amorphous InGaZnO4 of low density (5.24 g/cm³), Ga atom (bonded to 4 O; 2.99 Å from the defect) at interstitial H (charge -1; as H on metal; nearest metals Zn at 1.6 Å, Zn at 1.7 Å, Ga at 3.0 Å, In at 3.1 Å and Zn at 3.1 Å) | r2SCAN (remark: not checked against measurements; a learned potential made the glass; usually not the lowest form at this charge; includes a lasting rearrangement of the glass; without the cell's charged background, about 0.2 eV higher per unit of positive charge; with the core hole its sign may differ) | initial-state Ga 1s binding-energy shift (relative to its element's mean in the defect-free film): -0.23 eV | initial-state Ga 1s binding-energy shift (relative to the same atom without the defect): 0.51 eV